Calculated properties

We ran r2SCAN+U on LaMn₂O₆ (space group P3̄1m, No. 162) and found that its average volume per atom is 12.2 Å³/atom.